DFT results

r2SCAN+rVV10//rev-vdW-DF2 predicts that the reaction Rh(EtCp)(cod)(g) + 39/2 H2(g) → Rh(s) + 15 CH4(g) (cod: 1,5-cyclooctadiene) (remark: this method missed its lab check, putting depositions too far uphill) has an electronic reaction energy of -16.86 eV, a reaction free energy with each gas at 1 bar (200 °C) of -12.12 eV, a reaction free energy with each gas at 1 bar (300 °C) of -11.71 eV and a reaction free energy with each gas at 1 bar (400 °C) of -11.22 eV.
r2SCAN+rVV10//rev-vdW-DF2 predicts that the reaction Ru(CH3)Cp(CO)2(g) + 7 O2(g) → Ru(s) + 8 CO2(g) + 4 H2(g) (remark: this method missed its lab check, putting depositions too far uphill) has an electronic reaction energy of -27.98 eV, a reaction free energy with each gas at 1 bar (200 °C) of -30.39 eV, a reaction free energy with each gas at 1 bar (300 °C) of -30.79 eV and a reaction free energy with each gas at 1 bar (400 °C) of -31.20 eV.
RPBE//rev-vdW-DF2 gives the reaction Ir(CH2CHCH2)3(g) + 9 (CH3)2NNH2(g) → Ir(s) + 9 CH3NCH2(g) + 9 HCN(g) + 33/2 H2(g) (remark: this method missed its lab check, putting depositions too far uphill) an electronic reaction energy of 11.71 eV, a reaction free energy with each gas at 1 bar (200 °C) of -9.74 eV, a reaction free energy with each gas at 1 bar (300 °C) of -13.25 eV and a reaction free energy with each gas at 1 bar (400 °C) of -16.81 eV.
r2SCAN+rVV10//rev-vdW-DF2 predicts that the reaction MoO2Br2(g) + H2O(g) → Mo(s) + 3/2 O2(g) + 2 HBr(g) (remark: this method missed its lab check, putting depositions too far uphill) has an electronic reaction energy of 7.92 eV, a reaction free energy with each gas at 1 bar (200 °C) of 6.79 eV, a reaction free energy with each gas at 1 bar (300 °C) of 6.60 eV and a reaction free energy with each gas at 1 bar (400 °C) of 6.42 eV.